## Al2O5Zn2 (#194), (10-10) plane strained biaxially by -1%
rigid-ion Morse (force field) results
volume: 10.0 Å^3/atom

## In2TeS (Fmmm), +1% biaxial strain in the (010) plane
DFT-r2SCAN results
volume: 30.6 Å^3/atom